Computed values

Compound & Symmetry & System & Method & Calculated band gap [eV] \\
\hline
(11$\bar{2}$0)-oriented rhombohedral InAlSbBi surface & R3m, no. 160 & 9.2 Å thick film & PBE+rVV10L & 0.62 \\